First-principles data

* wurtzite-stannite copper zinc silicon sulfide, lead incorporated on the copper sublattice, on 1 of 8 sublattice sites: r²SCAN unit-cell edge length a 7.298 angstrom, b-axis lattice constant 6.607 angstrom, c-axis lattice parameter 6.222 angstrom, mean distance between the dopant and its 4 nearest neighbours 2.821 angstrom, ΔV/V (per-atom volumes) 4.669 %
* ZnMg4STe2Se2 in P1: r2SCAN-L (remark: doubtful: it includes the strain energy of another functional's geometry) ΔE_f -1.1 eV atom⁻¹
* vanadium platinum boride VPtB in Cmcm, (001) surface plane, 5.8 Å slab: GGA-PBEsol E_vac − E_F 4.4 eV
* chalcopyrite AgGaS2 in I-42d, Cr substituting for Ag, 1 in 8: HSE (remark: doubtful) computed widest DOS gap near the Fermi level E_F 0.840 eV; vs experimental value: undoped AgGaS2 (chalcopyrite, I-42d): band gap 2.63 eV (direct)
* potassium hexabromoiridate(IV) in Fm-3m, neutral iridium monovacancy, pure-element reservoirs, 36-atom supercell: HSE (remark: doubtful: it includes the strain energy of another functional's geometry) formation energy E_f 6.5 eV
* Sc2CrIr5B2 in P4/mbm, Ga substituting for B, 1 in 8: r2SCAN+rVV10 substitutional energy 1.7 eV
* magnesium zinc gallium oxide MgZnGa4O8 in C2/m, neutral oxygen monovacancy (next to 3 Ga and 1 Zn), pure-element reservoirs, 28-atom supercell: GGA-PBEsol formation energy E_f 4.6 eV
* ZrNb2C2 in Immm: r2SCAN+SOC atomic volume 14 Å^3/atom
* Mg6Ga5Al in Immm, neutral Ga vacancy (site 3 of 3), 36-atom cell, from the pure elements: r²SCAN formation energy E_f 1.0 eV
* lanthanum iron zinc carbide La2FeZnC in P4/mmm, nickel incorporated on the zinc sublattice, on 1 of 6 sublattice sites: GGA-PBEsol density of states within about 0.4 eV of the Fermi energy 0.737 states/eV per atom, electron spin polarization in an energy window around E_F -1.22 %, largest local magnetic moment (spin contribution) 0.596 μ_B
* La8Ge5Te in I-4, Pb substituting for Ge (site 1 of 2), 1 in 10: r²SCAN density of states within about 0.4 eV of the Fermi energy 0.698 states/eV per atom
* antiperovskite InNi3N, phosphorus incorporated on the nitrogen sublattice, 25% P substitution: LDA density of states within about 0.4 eV of the Fermi energy 0.484 states/eV per atom